DFT results

crystal; symmetry; system; observed; functional; remark; bulk modulus [GPa]
LuSc2ZnN; P4/mmm; -; -; PBEsol; -; 108
LaAu2Cd2; I4/mmm; on the lattice of LaAu2Zn2; -; r2SCAN; -; 145
LaRuSn; P4/nmm; -; -; HSE06; -; 72
rock salt HfN; Fm-3m; -; bulk modulus 260 GPa; CHGNet 0.3.0 (machine-learned potential); -; 248
MnCo3Ga4; P4/mmm; -; -; PET-OMat-S (machine-learned potential); -; 148
SrIr2SiGe; I4mm; -; -; MACE-MPA-0 (machine-learned potential); -; 85
ST12 C; -; -; C (diamond, Fd-3m): bulk modulus 442 GPa; r2SCAN; -; 412
Ru6Rh4CuNi; P3m1; -; -; PET-OMat-S (machine-learned potential); -; 248
MgHgZn2TeSe3; Cc; -; -; PET-OMAD-S+D3(BJ) (machine-learned potential); -; 55
C23H12F3NO6Te4; P-1; -; -; rVV10; -; 12
Pb; I4/mmm; -; Pb (fcc, Fm-3m): bulk modulus 46 GPa; CHGNet 0.3.0 (machine-learned potential); doubtful; 26
Li3SbO4; C2/m; -; -; MACE-MPA-0+D3(BJ) (machine-learned potential); -; 107